r2SCAN+rVV10 predicts that triclinic CuGaBrCl₃ in P1 has a field gradient Vzz (Cu) of -0.86 ×10²¹ V/m², a field gradient's asymmetry (Cu) of 0.85, a quadrupole coupling size (Cu) of 4.59 MHz, a highest NQR line (Cu) of 2.55 MHz, a field gradient Vzz (Ga) of -0.21 ×10²¹ V/m² and a field gradient's asymmetry (Ga) of 0.87.
r2SCAN+rVV10 predicts that Cs2UO2Br4 in P21/c has a field gradient Vzz (O) of -0.31 ×10²¹ V/m², a field gradient's asymmetry (O) of 0.30, a quadrupole coupling size (O) of 0.192 MHz and a highest NQR line (O) of 0.057 MHz.
r2SCAN gives orthorhombic Ca₅MoN₅ in Pbcm a field gradient Vzz (Mo) of -8.16 ×10²¹ V/m², a field gradient's asymmetry (Mo) of 0.83, a quadrupole coupling size (Mo) of 4.34 MHz and a highest NQR line (Mo) of 1.18 MHz.
r2SCAN predicts that Ti4RuAg in P4/mmm has a field gradient Vzz (Ru) of 2.19 ×10²¹ V/m², a field gradient's asymmetry (Ru) of 0.00, a quadrupole coupling size (Ru) of 24.4 MHz, a highest NQR line (Ru) of 7.32 MHz, a field gradient Vzz (Ag) of -5.94 ×10²¹ V/m² and a field gradient's asymmetry (Ag) of 0.00.